Calculated properties

[DFT-LDA] Mg₂Zn₃O₅ (Imm2), -1.5% biaxial strain in the (001) plane: electron effective mass = 0.25 mₑ
[r²SCAN] cubic barium metatitanate: electron effective mass = 0.64 mₑ; vs measured: BaTiO3 (P4mm): electron mass = 6.5 m_e (n-type)
[GGA-PBE] Pb₃HgSe₄ (R-3m): electron effective mass = 0.20 mₑ
[r²SCAN] Sn2BiTaO6 (R-3), on the lattice of Pb2BiTaO6: electron effective mass = 1.29 mₑ
[r2SCAN+D4] Al₂SeS (P-6m2), +4.5% biaxial strain in the (0001) plane, other dimensions held (remark: doubtful): electron effective mass = 0.70 mₑ
[GGA-PBE] Mg6ZnS7 (R-3m): electron effective mass = 0.41 mₑ
[optB86b-vdW] SnF₂Br₂ (Cmmm): electron effective mass = 0.39 mₑ
[GGA-PBEsol] Ba₂ZnN₂ (I4/mmm) (remark: doubtful): electron effective mass = 0.93 mₑ
[LAK] Zn2Te3O8 (C2/c): electron effective mass = 1.74 mₑ
[DFT-LDA] InAlSb₂ (P3m1), -1.5% biaxial strain in the (0001) plane, other dimensions held: electron effective mass = 0.04 mₑ
[GGA-PBE] InGaAlP3 (Imm2): electron effective mass = 0.16 mₑ
[GGA-PBE] Ba3SrZr2O8 (Amm2) (remark: doubtful): electron effective mass = 0.53 mₑ
[PBE+D3(BJ)] GaAl2B3N6 (Cm): electron effective mass = 0.58 mₑ
[GGA-PBEsol] GaAl₂Sb₃ (Imm2), +2.25% uniaxial strain along [010], other dimensions held (remark: doubtful): electron effective mass = 0.05 mₑ
[PBE+D3(BJ)] MgZn₇O₈ (Cm), +1% uniaxial strain along [100]: electron effective mass = 0.19 mₑ
[rev-vdW-DF2] Ge₄SSe₃ (Pmc2₁), -3% uniaxial strain along [100], other dimensions held: electron effective mass = 0.21 mₑ